First-principles data

Q: What does HSE06 on r2SCAN geometries give for a Zn atom (bonded to 4 O; 3.40 Å from the defect) at an O vacancy with one H 2.4 Å away (charge -1; as H on metal; the missing O was bonded to 2 In, 1 Ga and 1 Zn; the metals nearest to the vacant site are In at 1.7 Å, Ga at 1.9 Å, Zn at 2.3 Å, In at 2.6 Å and Zn at 3.4 Å) in amorphous 1:3:6 indium-gallium-zinc oxide (remark: such values missed their lab check; a learned potential made the glass; it may ionize in a larger cell; metals trap two of the electrons, and in HSE06 such forms are almost never as stable as charge +1)?
A: The zinc-67 quadrupolar coupling C_Q is 24.0 MHz.

Task: estimate the HSE06 on r2SCAN geometries result for a Zn atom (bonded to 4 O; 3.71 Å from the defect) at interstitial H (charge +1; as a hydroxyl; nearest metals Zn at 2.2 Å, Zn at 2.4 Å, Zn at 2.5 Å, Zn at 2.6 Å and Zn at 3.0 Å) in amorphous In-Zn-O with In:Zn = 1:5 (remark: such values missed their lab check; a learned potential made the glass; includes a lasting rearrangement of the glass).
Answer: zinc-67 quadrupolar coupling C_Q 8.3 MHz

Q: What does r²SCAN give for a Zn atom (bonded to 5 O; 2.63 Å from the defect) at interstitial H (charge -1; as a hydroxyl; nearest metals Zn at 2.4 Å, Zn at 2.5 Å, Zn at 2.6 Å, Zn at 2.6 Å and Zn at 2.8 Å) in amorphous Ga-Zn-O with Ga:Zn = 1:5 (remark: such values missed their lab check; a learned potential made the glass; it may ionize in a larger cell; metals trap two of the electrons, and in HSE06 such forms are almost never as stable as charge +1; includes a lasting rearrangement of the glass)?
A: The zinc-67 quadrupolar coupling C_Q is 13.7 MHz and the quadrupolar asymmetry parameter ηQ is 0.49.

Q: What does HSE06 on r2SCAN geometries give for a Zn atom (bonded to 4 O at 1.94 to 2.08 Å) in amorphous Ga-Zn oxide (Ga:Zn = 2:1) (defect-free, quenched sample 3) (remark: such values missed their lab check; a learned potential made the glass)?
A: The zinc-67 quadrupolar coupling C_Q is 13.0 MHz.